Calculated properties

VZrSe2Te2 [P3m1] / rVV10 / incompressibility 32 GPa
Na4OCl2 [I4/mmm] / DFT (PBEsol) / incompressibility 30 GPa
HfZr2TiN4 [Pmmm] / DFT (PBEsol) / incompressibility 273 GPa
VFeAg2S4 [Amm2] / r2SCAN meta-GGA (remark: not the ground state) / incompressibility 66 GPa
TaSe4 [P4/mcc] / DFT (PBEsol) / incompressibility 57 GPa
ordered CoGa0.25Al0.75 [Pmmm] / DFT (PBEsol) / incompressibility 196 GPa
Zr4Rh4AsP3 [P-43m] / DFT (PBEsol) / incompressibility 172 GPa
NbZr2HfN4 [Pmmm] / SevenNet-l3i5 (machine-learned potential) / incompressibility 258 GPa